## coincidence interface of tetragonal MoSi2(110) with N-terminated WC-type TaN(0001), 4:9 supercell match, relative rotation 0.1°, with the strain (2.8% and 2.5%) applied to TaN
RPBE results
remark: not checked against measurements; an idealized interface
Wcl inside MoSi2 (interfacial MoSi2 layer stays attached): 3.48 J/m2